First-principles data

According to DFT-r2SCAN, alpha-lithium magnesium nitride in F$\bar{4}$3m has a static ε$_{r}$ of 10. At the r²SCAN+rVV10 level, Na$_{2}$TiS$_{3}$ in C2/m shows a static ε$_{r}$ of 33. According to r²SCAN+rVV10, LiBiCl4 in P2/c has a static ε$_{r}$ of 14. According to DFT-r2SCAN, barium zinc fluoride in Cmc2$_{1}$ has a static ε$_{r}$ of 12.